Simulation summary

We ran PBEsol+DMFT on Hf₂MnRu [Fm3̄m, cubic] (fixed Ta₂MnRu cell) and found that its calculated bandgap is 0.00 eV.
When VGaCo₂ [P4/mmm, tetragonal] is calculated with r2SCAN-L, the average DOS within approximately ±0.2 eV of the Fermi level is 0.693 states/eV per atom, the mean magnitude of the group velocity on the Fermi surface is 2.117 10⁵ m/s, the near-E_F spin polarization is 95.13 % and the highest spin magnetic moment among all atomic sites is 0.828 Bohr magnetons.
We ran HSE06+D3(BJ) on Zn2SiGeSe6 [R3] (+1.5% uniaxial strain along [0001], other dimensions held) (remark: without LO-TO splitting) and found that its highest-frequency Γ mode without LO–TO splitting is 382 1/cm.
When Fe₃GaZn₂ [P6/mmm, hexagonal] is calculated with MACE-MPA-0 (machine-learned potential) (remark: not the ground state), the compression modulus is 113 GPa.
When Nb₄Co₃Ir [I4/mmm, tetragonal] (-4.5% [110] uniaxial strain) is calculated with r2SCAN, the lowest q = 0 optical phonon frequency ν_opt (minus sign if imaginary) is 50.29 1/cm.
When BaSrZnGa [R3m, rhombohedral] is calculated with vdW-DF3-opt2, the average DOS within approximately ±0.2 eV of the Fermi level is 1.084 states/eV per atom and the mean magnitude of the group velocity on the Fermi surface is 2.225 10⁵ m/s.
When MgS [P42/mnm] is calculated with DD-RSH-CAM, the calculated minimum direct band gap is 5.427 eV.
When TiPb [Cmcm, orthorhombic] is calculated with PBEsol, the lowest q = 0 optical phonon frequency ν_opt (minus sign if imaginary) is 36.02 1/cm.